Simulation summary

Cd2Ge3O8 (C2/m) (+1.2% uniaxial strain along [100]) was studied in LAK, where its calculated minimum vertical band gap equals 2.620 eV.
Cs2TeO3 (P321) was studied in HSE06 hybrid DFT, where its calculated minimum vertical band gap equals 4.854 eV.
Co3Pd2Ni3 (P3m1, #156) was studied in EAM (force field), where its lowest zone-center optical phonon frequency (negative if imaginary) equals 41.29 cm-1.
Within SevenNet-l3i5 (machine-learned potential), KGaPbS4 (I-4) is found to have a modulus of rigidity (Hill average) of 7.97 GPa, a VRH Young's modulus of 20.71 GPa, a C11 of 31.97 GPa, a C12 of 11.04 GPa, a C13 of 12.16 GPa and a C33 of 21.81 GPa.
YWO4 (Cmmm) was studied in TASK, where its DOS within ~0.2 eV of E_F equals 0.394 states/eV per atom.
Within DFT (PBEsol), SrLa2TiO6 (R-3) (on the lattice of SrLa2SnO6) is found to have a C13 of 15.23 GPa, a C33 of 141.0 GPa, a C44 of 35.84 GPa, a Voigt-Reuss-Hill Poisson ratio ν_VRH of 0.231, a v_L (polycrystal) of 4.997 km s⁻¹ and a polycrystalline shear wave velocity of 2.954 km s⁻¹.
Within r2SCAN meta-GGA, C18H8N4O2 (C2/m) (at 1.5 GPa) is found to have a calculated electronic band gap of 1.60 eV.
Within HSE06 hybrid DFT, K2Mg2SbBi (I-4m2) is found to have a volume of 32.9 Å³ per atom.
Within HSE06 hybrid DFT, RbNiO6I (P312) (at 6 GPa) (remark: doubtful: two programs disagree under PBEsol) is found to have an Im(ñ) at 589 nm of 0.000, an index of refraction at 193 nm of 1.858 and an Im(ñ) at 193 nm of 1.064.
Bi2RuNiO6 (P4/mmm) was studied in mTASK, where its DOS within ~0.2 eV of E_F equals 0.246 states/eV per atom, its spin polarization near the Fermi level equals -62.69 % and its highest spin magnetic moment among all atomic sites equals 1.659 μB.
Ti12FeCo3 (C2/m, #12) (-2% biaxial strain in the (001) plane) was studied in DFT (PBEsol), where its volume equals 14.0 Å³ per atom.
LiAg3 (Pm-3m, #221) (on the lattice of PtAg3) was studied in HSE06 hybrid DFT, where its calculated electronic band gap equals 0.00 eV.
Ta3NbW2Ru2 (Pmm2, #25) was studied in HSE06 hybrid DFT, where its heat of formation equals -0.38 eV atom⁻¹.
TaW2C2 (R-3m) was studied in RPA@r2SCAN, where its heat of formation equals -0.27 eV atom⁻¹.
Within HSE06 hybrid DFT, beta-SnSe (+3% biaxial strain in the (001) plane, other dimensions held) is found to have an average electron effective mass of 0.21 m0.
InAlWO6 (P-31c, #163) was studied in DFT (PBEsol), where its hole effective mass (harmonic mean over directions) equals 1.743 m0.
HfZrCo2Ni2Zn2 (P-4m2, #115) was studied in PBEsol+SOC, where its calculated electronic band gap equals 0.00 eV.
In2N (P6_3mc, #186) was studied in DFT (PBEsol), where its volume equals 17.0 Å³ per atom.
Within r2SCAN meta-GGA, PdNi3Sn3 (Cm) is found to have a heat of formation of -0.16 eV atom⁻¹.
Within SG4, Sc3Cu2Zn (P4/mmm, #123) is found to have a lowest zone-center optical phonon frequency (negative if imaginary) of 105.2 cm-1.
Within r2SCAN meta-GGA, HfRuGe (Pnma, #62) is found to have a DOS within ~0.4 eV of E_F of 0.341 states/eV per atom and a relative total energy (P-62m phase taken as zero) of 42.75 meV atom⁻¹.
LaCrH6 (R-3m) was studied in r2SCAN meta-GGA (remark: not the ground state), where its Debye characteristic temperature from elastic data equals 452.0 K.
C4Br4S3 (P-1, #2) (+1.5% biaxial strain in the (010) plane, other dimensions held) was studied in r2SCAN+D3(BJ)-ATM, where its average electron effective mass equals 1.53 m0.
Ca3Sc2O6 (I4/mmm, #139) was studied in vdW-DF3-opt1, where its lowest zone-center optical phonon frequency (negative if imaginary) equals -104.1 cm-1.